1. low-cristobalite SiO2(101) (single-silanol coverage: 4.9 nm⁻²), band of the antisymmetric C-H stretch of CH3 bonded to O (2 modes per cell) at the reacting site after the step O-H* + Hf(MeCp)2Me(OMe) → O-Hf(MeCp)Me(OMe)* + MeCpH, 1.6 nm² supercell: r2SCAN+rVV10 (remark: not checked against measurements; the product may have lower forms) IR intensity per cell with the field normal to the surface 17 km/mol
2. β-Si3N4(0001) with 6.0 NH2 and 6.0 NH per nm², band of the rock of NH2 bonded to Si (one mode per cell) at the reacting site after the step N-H* + SiH3(NiPr2) → N-SiH3* + HNiPr2, 1.5 nm² cell: DFT-PBEsol (remark: not checked against measurements; the product may have lower forms; rough, from few k-points) sum of the two in-plane components of the infrared intensity per cell 140 km/mol
3. H–Si(110) (one Si–H bond per surface Si), band of the rock of CH3 bonded to Si (the 3rd highest in wavenumber of 3 such; one mode per cell) at the reacting site after the step Si-H* + SiMe3(NMe2) → Si-SiMe3* + HNMe2, 1.3 nm² supercell: DFT-PBEsol (remark: not checked against measurements; the product may have lower forms) IR intensity per cell with the field normal to the surface 0.0 km/mol
4. hydroxylated monoclinic HfO2(-111), with 2.3 terminal OH and 2.3 bridging OH per nm², band of the bend of OH bonded to two Hf (the higher in wavenumber of 2 such; one mode per cell) at the reacting site before the step O-MoF5* + H2O → O-MoF4(OH)* + HF (earlier: MoF6 binds at O-H and loses F as HF), 1.3 nm² cell: DFT-PBEsol (remark: not checked against measurements; other bonds also changed, which the equation doesn't show; rough, from few k-points) sum of the two in-plane components of the infrared intensity per cell 250 km/mol
5. Ir(111) (clean), band of the skeletal bend at CH bonded to two C and Ru (the lower in wavenumber of 2 such; 3 modes per cell) at the reacting site after the step Ru(EtCp)2 → C14H17Ru* + H* (Ru(EtCp)2 dissociates at a C-H bond of an ethyl's CH3), 1.0 nm² supercell: r2SCAN+rVV10 (remark: not checked against measurements; the product may have lower forms) IR intensity per cell with the field normal to the surface 8.0 km/mol
6. amorphous InGaZnO4 surface with 6.9 OH groups per nm², band of the C-N stretch of NH bonded to C and Si (mixed with the rock of CH3 bonded to C; Si-N stretch of NH bonded to C and Si; one mode per cell) at the reacting site before the step O-H* + O-SiH2(NHtBu)* → (O)2SiH2* + tBuNH2 (earlier: SiH2(NHtBu)2 binds at O-H and loses NHtBu as tBuNH2), 1.2 nm² supercell: DFT-PBEsol (remark: not checked against measurements; one small patch, and a learned potential made the glass) IR intensity per cell with the field normal to the surface 3.6 km/mol
7. Ru(0001) (clean), band of the umbrella of CH3 bonded to three Ru (3 modes per cell) at the reacting site after the step AlMe2* → AlMe* + Me* (earlier: AlMe3 monomer dissociates at its bond to Me), 1.0 nm² supercell: rev-vdW-DF2 (remark: not checked against measurements; one Me had left the Al atom beforehand, which the equation doesn't show; the product may have lower forms) IR intensity per cell with the field normal to the surface 33 km/mol
8. Cu(111) (clean), band of the skeletal bend at C bonded to Mo and O (mixed with the skeletal bend at Mo bonded to five C and four Cu; the 3rd highest in wavenumber of 3 such; 3 modes per cell) at the reacting site after the step Mo(CO)6 → Mo(CO)5* + CO*, 0.9 nm² supercell: rev-vdW-DF2 (remark: not checked against measurements; the product may have lower forms) IR intensity per cell with the field normal to the surface 0.0 km/mol